compound & space group & functional & mean distance from the Lu site to its 7 nearest neighbours [Å] \\
\hline
LuScO3 & P21/m & r²SCAN & 2.294 \\